ScF3(100), fivefold site, reaction Sc(dmae)3* → Sc vacancy + Sc(dmae)3(g) (dmae = 2-dimethylaminoethoxide) at a top Sc atom (originally bonded to 5 F), surface area of 1.62 nm² per cell by ωB97M-V//r2SCAN+rVV10 (remark: not checked against measurements; crowded by its periodic images; includes a rearrangement of the surface; the vacancy's form may be peculiar to r2SCAN+rVV10) -> E_des of the etch product 7.08 eV
ZnF2(110), reaction Zn(NMe3)* + 2 F* → Zn vacancy + ZnF2(NMe3)(g) at a top Zn atom (originally bonded to 5 F), surface area of 1.65 nm² per cell by r2SCAN+rVV10 (remark: not checked against measurements) -> E_des of the etch product 4.63 eV